Simulation summary

PBE+D3 run on monoclinic Cd5HgS3Te3 (Pm, monoclinic), V(Te)^× center (site 2 of 3), 24-site supercell finished: calculated maximum gap around the Fermi energy = 0.439 eV, calculated HOMO-LUMO energy gap ΔEHL = 0.439 eV
rigid-ion Morse (force field) run on tetragonal Zr2SnSiO8 (I-4m2, tetragonal) finished: lowest zone-centre optic mode frequency (negative when imaginary) = -79.86 cm-1
DFT (PBEsol) run on monoclinic Hf5NbN6(100) slab (C2/m, monoclinic), 4.7 Å thick film finished: vacuum work function = 3.74 eV
DFT (PBEsol) run on cubic Ag2O(111) slab (Pn-3m, cubic), 8.1 Å thick film finished: valence band maximum below the vacuum level = 5.14 eV
DFT (PBE) run on MnS (Fm-3m) finished: net magnetization = 1.89 Bohr magnetons per atom
DFT (r2SCAN) run on α-NaCoO2(11-20) slab, 10.1 Å thick film finished: average nearest-neighbor distance = 1.982 Å, separation of the film's two opposite outermost atomic planes = 9.273 Å, minimum atomic pair distance r_min = 1.819 Å
HSE06@PBE run on monoclinic LiSbSe2(010) slab (Cm, monoclinic), 5.7 Å thick film finished: valence band maximum below the vacuum level = 5.38 eV
PBE+D3(BJ) run on AgCuI2 (P21/m), sheet, 2 layers finished: cleaving energy = 0.34 J/m²
PET-OMAD-S (machine-learned potential) run on rhombohedral CdGeO3(11-20) slab (R-3c, rhombohedral), 7.9 Å thick film finished: surface formation energy = 0.89 J/m²
PET-MAD-S 1.6 (machine-learned potential) run on rhombohedral NaScNCl (R3m, rhombohedral) finished: bulk modulus B0 = 68 GPa
PBEsol+D3 run on zinc-blende ZnS(110) slab, 5.8 Å thick film finished: surface formation energy = 0.88 J/m²
DFT (LDA) run on orthorhombic K2LiAs (Cmcm, orthorhombic) finished: volume = 27.9 Å^3/atom
DFT (PBEsol) run on tetragonal Nb4N3 finished: formation energy = -1.21 eV/atom
DFT (r2SCAN) run on orthorhombic TiGeSi2O8 (Immm, orthorhombic), P(O) center (next to 2 Si and 1 Ti), site fraction 1/24 finished: unit cell dimension a = 5.669 Å, b-axis lattice constant = 6.127 Å, c-axis length = 6.432 Å, average nearest-neighbor distance at the 3-coordinate dopant site = 2.161 Å, change in cell volume per atom = 5.282 %
rigid-ion Morse (force field) run on orthorhombic BaCaZr2O6(100) slab (Imm2, orthorhombic), 5.9 Å thick film (remark: doubtful: the cells may differ in a second way, such as a distortion that only some of them made, so their differences needn't come from the stated change) finished: surface formation energy = 1.76 J/m²
PET-OMat-S (machine-learned potential) run on orthorhombic ordered Sc0.5Al0.5N (Pna2_1, orthorhombic) finished: volume = 12.4 Å^3/atom